| Formula | Symmetry | Functional | Average DOS within approximately ±0.2 eV of the Fermi level [states/eV per atom] |
|---|---|---|---|
| intermetallic Ti₂V₂Au | No. 139 | WC | 1.058 |